formula & theory & remark & E$_{th}$ (thermochemical, 0 K) [eV] \\
\hline
gas-phase dissociative electron attachment e⁻ + SbH2(OEt) → SbH(OEt)⁻ + H & PBE0-D3(BJ)//ωB97X-D3(BJ) & not checked against measurements & 1.45 \\